monoclinic Al3B2As4Sb [Cm, monoclinic] | PET-MAD-S 1.6 (machine-learned potential) | bulk modulus 80 GPa
ZrWV2C4 [C2/m] | PBEsol | volume 10 Å³/atom
tetragonal sodium lanthanum oxide (NaLaO2) [I41/amd, tetragonal] | HSE06+BSE | refractive index at 589 nm with excitons 2.018
orthorhombic Sr2Co3Ag4 [Fmmm, orthorhombic] | MACE-MPA-0 (machine-learned potential) (remark: not the ground state) | formation energy 0.1 eV/atom
HfVSe2Te2 [Cm] | r2SCAN+D3(BJ) (remark: doubtful) | density of states within about 0.2 eV of the Fermi level 0.353 states/eV per atom
hexagonal Na3Ba3As2Bi [P-62m, hexagonal], under 4.5 GPa | evGW0@r2SCAN | calculated smallest direct gap 1.430 eV
ZnCdSi2As4 [I-4] | MACE-MPA-0 (machine-learned potential) | shear modulus (Hill average) 26.32 GPa | Young's modulus (Hill average) 69.95 GPa | elastic constant C11 97.97 GPa | elastic constant C12 59.28 GPa | elastic constant C13 55.62 GPa | elastic constant C33 79.98 GPa
monoclinic Nb2MoWSe8 [Pm, monoclinic] | GFN1-xTB (tight binding) (remark: doubtful: it relaxed to a cell whose proportions differ from the given one's by over 8%) | density of states within about 0.4 eV of the Fermi level 0.592 states/eV per atom
HfPdMn [I4mm] | r2SCAN+rVV10 (remark: not the ground state) | formation energy -0.5 eV/atom
MoPt [Pmma], +3% biaxial strain in the (001) plane, other dimensions held | HSE06 | density of states within about 0.2 eV of the Fermi level 0.505 states/eV per atom | mean Fermi velocity 4.757 10⁵ m/s
tetragonal AgZn2GaTe4 [I-42m, tetragonal] | SevenNet-0 (machine-learned potential) | lowest optical phonon at the zone centre (negative if imaginary) 39.59 cm⁻¹
monoclinic ZrTi2NiSi4 [Pm, monoclinic], -1.2% equibiaxial strain in (001) | PBEsol | volume 15 Å³/atom
orthorhombic Sr4Sn3Si [Pmm2, orthorhombic] | r2SCAN | volume 33 Å³/atom
tetragonal In3P2As [I-4m2, tetragonal] | r2SCANh | calculated band gap 1.1 eV
Pb5Te2I6 [C2/m] | TASK | calculated band gap 1.8 eV
tetragonal Ca2VO4 [I-42d, tetragonal], ferromagnetic order | SCAN+rVV10 | onset of strong absorption (10 per μm) 4.362 eV | reflectance at 589 nm 11.29 % | refractive index at 589 nm 2.007 | extinction coefficient at 589 nm 0.088 | refractive index at 193 nm 1.942 | extinction coefficient at 193 nm 0.986
tetragonal Zn2SnSiBi4 [I-4, tetragonal] | r2SCAN | formation energy 0.1 eV/atom
tetragonal In2GeTe4 [I-4m2, tetragonal] | PBEsol | density of states within about 0.2 eV of the Fermi level 0.597 states/eV per atom
trigonal NbWSe2Te2 [P3m1, trigonal] | r2SCAN+rVV10 | volume 24 Å³/atom
Ag3CuSe2 [R-3m] | TPSS | calculated band gap 1.3 eV
rhombohedral CuVF6 [R-3, rhombohedral] | PBEsol+U (remark: doubtful) | hole mass (harmonic mean over directions) 1.897 m_e
monoclinic Pb3Sb2O8 [C2/m, monoclinic], -1.5% equibiaxial strain in (001) | LDA | hole mass (harmonic mean over directions) 1.317 m_e
Cd4Hg2SeSTe4 [C222], -0.5% biaxial strain in the (001) plane | PET-OMat-S+D3(BJ) (machine-learned potential) | volume 32 Å³/atom
orthorhombic Hf2ZrSiO8 [Cmm2, orthorhombic] | r2SCAN | calculated band gap 3.2 eV
MgSn4N5 [Immm] | PBEsol | lowest optical phonon at the zone centre (negative if imaginary) 72.21 cm⁻¹
La3YIn4 [P4/mmm] | PBEsol+SOC | density of states within about 0.2 eV of the Fermi level 0.556 states/eV per atom
trigonal In2AlP2As [P3m1, trigonal] | HSEsol | onset of strong absorption (10 per μm) 2.668 eV | reflectance at 589 nm 29.76 % | refractive index at 589 nm 3.394 | extinction coefficient at 589 nm 0.142 | refractive index at 193 nm 1.601 | extinction coefficient at 193 nm 2.696
orthorhombic CrRhNi6 [Fmmm, orthorhombic] | PBEsol+DMFT | largest lasting moment of a d shell in the paramagnet 1.351 μB | largest instantaneous moment of a d shell 2.502 μB | mass enhancement of the quasiparticles 1.883
tetragonal TiIrRhAl [I-4m2, tetragonal] | PBEsol (remark: without LO-TO splitting) | highest zone-center phonon 336 cm-1
rhombohedral CdSb2S4 [R-3m, rhombohedral] | PET-MAD-S 1.6+D3(BJ) (machine-learned potential) (remark: without LO-TO splitting) | highest zone-center phonon 284 cm-1
rhombohedral In3Te2 [R-3m, rhombohedral], under 3 GPa | TASK | calculated band gap 0.0 eV
NaLiCa2Br6 [R3] | HSE06+BSE | refractive index at 589 nm with excitons 1.930